Computed values

K$_2$NpI$_6$ (space group R$\bar{3}$) | r2SCAN+rVV10 | E$_{exf}$: 10.7 meV/Å^2 | layer exfoliation energy (ΔE$_{exf}$): 71 meV/atom | monolayer E$_{vac}$ − E$_{VBM}$: 6.65 eV | χ (monolayer): 5.15 eV